DFT results

1. monoclinic ordered SrCaMgAs₀.₅P₁.₅ (No. 8): HISS directional harmonic mean hole mass ⟨1/mh*⟩⁻¹ 0.431 mₑ, ΔH_mix relative to SrCaMgP₂ (Cmc21) and SrCaMgAs₂ (Cmc21) 2.821 meV/atom
2. CsRbCa2Sb2 (P4mm): PBEsol (remark: doubtful) directional harmonic mean hole mass ⟨1/mh*⟩⁻¹ 0.942 mₑ
3. rhombohedral HfBi₂SrO₆ (No. 146): r²SCAN directional harmonic mean hole mass ⟨1/mh*⟩⁻¹ 3.282 mₑ
4. monoclinic Bi₂MgS₆ (No. 12): MS0 (remark: doubtful) directional harmonic mean hole mass ⟨1/mh*⟩⁻¹ 1.403 mₑ
5. In2Sb2TeSe5 (Pm): HISS directional harmonic mean hole mass ⟨1/mh*⟩⁻¹ 0.394 mₑ
6. LiAg3HfSe4 (P-43m): TM directional harmonic mean hole mass ⟨1/mh*⟩⁻¹ 0.600 mₑ
7. ZrSn2S5Se (Cm): r²SCAN+rVV10 (remark: doubtful) directional harmonic mean hole mass ⟨1/mh*⟩⁻¹ 0.413 mₑ
8. tetragonal Hg₃BeS₄ (No. 121): r²SCAN+D3(BJ)-ATM directional harmonic mean hole mass ⟨1/mh*⟩⁻¹ 0.243 mₑ
9. rhombohedral LiK₂As (No. 160): PBEsol (remark: doubtful: the gap is so narrow that the bands may be inverted) directional harmonic mean hole mass ⟨1/mh*⟩⁻¹ 0.209 mₑ
10. monoclinic GaLiSTe (No. 9): LDA (remark: doubtful) directional harmonic mean hole mass ⟨1/mh*⟩⁻¹ 0.456 mₑ
11. triclinic In₃ZnPTeSe₃ (No. 1): LDA directional harmonic mean hole mass ⟨1/mh*⟩⁻¹ 0.169 mₑ
12. monoclinic Zr₃GeO₈ (No. 12): TASK directional harmonic mean hole mass ⟨1/mh*⟩⁻¹ 2.104 mₑ
13. monoclinic Zn₃SrBa₂O₆ (No. 5): vdW-DF-cx directional harmonic mean hole mass ⟨1/mh*⟩⁻¹ 2.855 mₑ, ΔH_mix relative to BaZnO₂ (P3121) and SrZnO₂ (P3121) 1.457 meV/atom
14. monoclinic PbZnSn₄S₂Te₄ (No. 8): PBEsol directional harmonic mean hole mass ⟨1/mh*⟩⁻¹ 0.331 mₑ, Hill shear modulus 13.26 GPa, Young's modulus E in the Hill approximation 34.04 GPa, Poisson's ratio (Voigt–Reuss–Hill average) 0.284, isotropic aggregate VP 2.645 km/s
15. GaAl2P2Sb (I-4m2): HLE17 (remark: doubtful) directional harmonic mean hole mass ⟨1/mh*⟩⁻¹ 0.282 mₑ
16. rhombohedral ordered Mg₀.₂₅Cd₀.₂₅Zn₀.₅Te (No. 160): LDA directional harmonic mean hole mass ⟨1/mh*⟩⁻¹ 0.223 mₑ
17. monoclinic Ca₅Sr₃N₄Se (No. 8): PBEsol (remark: doubtful: the gap is so narrow that the bands may be inverted) directional harmonic mean hole mass ⟨1/mh*⟩⁻¹ 0.532 mₑ
18. orthorhombic In₃P₂As (No. 44): PBEsol (remark: doubtful: the gap is so narrow that the bands may be inverted) directional harmonic mean hole mass ⟨1/mh*⟩⁻¹ 0.057 mₑ
19. orthorhombic ordered Cd₀.₅Zn₀.₅S₀.₂₅Te₀.₇₅ (No. 38): AK13 directional harmonic mean hole mass ⟨1/mh*⟩⁻¹ 0.362 mₑ
20. rhombohedral LaLiS₂ (No. 166): r²SCAN directional harmonic mean hole mass ⟨1/mh*⟩⁻¹ 1.182 mₑ
21. KNa3S2 (P-4m2): HLE16 (remark: doubtful) directional harmonic mean hole mass ⟨1/mh*⟩⁻¹ 6.526 mₑ
22. monoclinic ordered LiSn₀.₅Ge₀.₅SeS (No. 8): PBEsol directional harmonic mean hole mass ⟨1/mh*⟩⁻¹ 0.447 mₑ, Hill shear modulus 15.48 GPa, Young's modulus E in the Hill approximation 38.90 GPa, highest zone-center phonon frequency of the computed cell 365.1 cm^-1, Poisson's ratio (Voigt–Reuss–Hill average) 0.257, isotropic aggregate VP 3.413 km/s
23. trigonal TlLiS (No. 156): r²SCAN directional harmonic mean hole mass ⟨1/mh*⟩⁻¹ 0.495 mₑ
24. rhombohedral BiTlNa₂Br₆ (No. 146): r²SCAN directional harmonic mean hole mass ⟨1/mh*⟩⁻¹ 0.952 mₑ, highest zone-center phonon frequency of the computed cell 161.7 cm^-1